First-principles data

Formula	Case	Theory	Remark	Result
bare rutile GeO2(110)	ordered monolayer of the carboxylic acid C13H26O2 (R-COOH → RCOO* + H*, R = dodecyl, H* on a surface anion), 4.2 molecules/nm², 3 per cell	rev-vdW-DF2	not checked against measurements; sensitive to the slab's thickness; protons moved, so the layer isn't quite the equation's product	reaction energy per molecule (from the uncoated surface and the gas, negative if favourable) -2.66 eV; reaction energy per area (from the uncoated surface and the gas, negative if favourable) -11.2 eV/nm²
clean tantalum (110) surface	ordered monolayer of the alcohol C18H38O (R-OH → RO* + ½ H2, R = octadecyl), 5.21 molecules/nm², 2 per cell	optB88-vdW on rev-vdW-DF2 geometries	not checked against measurements	reaction energy per molecule (from the uncoated surface and the gas, negative if favourable) -4.23 eV
clean silver (111) surface	ordered monolayer of the alkyne C12H5F17 (R-C≡CH → RCC* + ½ H2, R = 1H,1H,2H,2H-perfluorodecyl), 2.78 molecules/nm², 1 per cell	BEEF-vdW on rev-vdW-DF2 geometries	not checked against measurements	reaction energy per molecule (from the uncoated surface and the gas, negative if favourable) -0.53 eV; work function of the uncoated surface 4.65 eV
pristine (-111) facet of monoclinic-phase ZrO2	ordered monolayer of the phosphonic acid C11H25O4P (R-PO(OH)2 → RPO3H* + H*, R = 11-hydroxyundecyl, H* on a surface anion), 2.25 molecules/nm², 1 per cell	BEEF-vdW on rev-vdW-DF2 geometries	not checked against measurements; protons moved, so the layer isn't quite the equation's product	reaction energy per molecule (from the uncoated surface and the gas, negative if favourable) -3.43 eV
bare tetragonal SrTiO3(001), SrO-ended	ordered monolayer of the sulfonic acid C12H26O3S (R-SO3H → RSO3* + H*, R = dodecyl, H* on a surface anion), 2.2 molecules/nm², 2 per cell	BEEF-vdW on rev-vdW-DF2 geometries	not checked against measurements	reaction energy per molecule (from the uncoated surface and the gas, negative if favourable) -3.65 eV
bare rutile TiO2(110)	ordered monolayer of the carboxylic acid C12H24O3 (R-COOH → RCOO* + H*, R = 11-hydroxyundecyl, H* on a surface anion), 2.61 molecules/nm², 1 per cell	optB88-vdW on rev-vdW-DF2 geometries	not checked against measurements; sensitive to the slab's thickness	reaction energy per molecule (from the uncoated surface and the gas, negative if favourable) -3.06 eV
clean aluminum (111) surface	ordered monolayer of the carboxylic acid C19H38O2 (R-COOH → RCOO* + ½ H2, R = octadecyl), 3.63 molecules/nm², 1 per cell	optB88-vdW on rev-vdW-DF2 geometries	not checked against measurements; a thicker slab binds a little more weakly	reaction energy per molecule (from the uncoated surface and the gas, negative if favourable) -3.92 eV
pristine (001) facet of monoclinic-phase HfO2	ordered monolayer of the carboxylic acid C12H25NO2 (R-COOH → RCOO* + H*, R = 11-aminoundecyl, H* on a surface anion), 2.53 molecules/nm², 2 per cell	BEEF-vdW on rev-vdW-DF2 geometries	not checked against measurements; the surface may rebuild to a lower form; includes a rearrangement of the surface	reaction energy per molecule (from the uncoated surface and the gas, negative if favourable) -2.77 eV
clean rhenium (0001) surface	ordered monolayer of the carboxylic acid C11H5F17O2 (R-COOH → RCOO* + ½ H2, R = 1H,1H,2H,2H-perfluorodecyl), 2.54 molecules/nm², 1 per cell	optB88-vdW on rev-vdW-DF2 geometries	not checked against measurements	reaction energy per molecule (from the uncoated surface and the gas, negative if favourable) -2.49 eV
clean copper (110) surface	ordered monolayer of the carboxylic acid C19H38O2 (R-COOH → RCOO* + ½ H2, R = octadecyl), 4.46 molecules/nm², 2 per cell	BEEF-vdW on rev-vdW-DF2 geometries	not checked against measurements; a thicker slab binds a little more weakly	reaction energy per molecule (from the uncoated surface and the gas, negative if favourable) -2.18 eV
clean hexagonal La2O3(0001) slab	ordered monolayer of the phosphonic acid C12H27O3P (R-PO(OH)2 → RPO3H* + H*, R = dodecyl, H* on a surface anion), 3.74 molecules/nm², 2 per cell	BEEF-vdW on rev-vdW-DF2 geometries	not checked against measurements; protons moved, so the layer isn't quite the equation's product; includes a rearrangement of the surface	reaction energy per molecule (from the uncoated surface and the gas, negative if favourable) -3.67 eV
bare (10-10) surface of AlN	ordered monolayer of the thiol C12H10S (R-SH → RS* + H*, R = biphenyl-4-yl, H* on a surface anion), 2.59 molecules/nm², 2 per cell	BEEF-vdW on rev-vdW-DF2 geometries	not checked against measurements	reaction energy per molecule (from the uncoated surface and the gas, negative if favourable) -3.20 eV
bare Ir(111)	ordered monolayer of the thiol C2H6S (R-SH → RS* + ½ H2, R = ethyl), 5.24 molecules per nm², 1 per cell	r2SCAN+rVV10 on rev-vdW-DF2 geometries	not checked against measurements; a thicker slab probably binds a little more strongly	reaction energy per molecule (from the uncoated surface and the gas, negative if favourable) -1.85 eV
β-Si3N4(0001) terminated with 6.0 OH nm⁻² and 6.0 NH nm⁻²	ordered monolayer of the silanetriol C6H7F9O3Si (O-H* + R-Si(OH)3 → O-Si(OH)2R* + H2O, R = 1H,1H,2H,2H-perfluorohexyl), 2 molecules/nm², 1 per cell	rev-vdW-DF2	not checked against measurements; the silanes aren't cross-linked; the uncoated surface has a lower, rebuilt form	reaction energy per molecule (from the uncoated surface and the gas, negative if favourable) -1.09 eV; reaction energy per area (from the uncoated surface and the gas, negative if favourable) -2.2 eV/nm²
adsorbate-free β-phase Ga2O3(010)	ordered monolayer of the thiol C6H6S (R-SH → RS* + H*, R = phenyl, H* on a surface anion), 1.46 molecules/nm², 1 per cell	rev-vdW-DF2	not checked against measurements; the uncoated surface has a lower, rebuilt form	reaction energy per molecule (from the uncoated surface and the gas, negative if favourable) -2.85 eV; reaction energy per area (from the uncoated surface and the gas, negative if favourable) -4.1 eV/nm²
bare (110) surface of RuO2	ordered monolayer of the alcohol C4H10O (R-OH → RO* + H*, R = butyl, H* on a surface anion), 3.4 molecules/nm², 2 per cell	rev-vdW-DF2	not checked against measurements; r2SCAN+rVV10's magnetism here may be an artefact; without spin, though the layer may be magnetic	reaction energy per molecule (from the uncoated surface and the gas, negative if favourable) -1.92 eV; reaction energy per area (from the uncoated surface and the gas, negative if favourable) -6.5 eV/nm²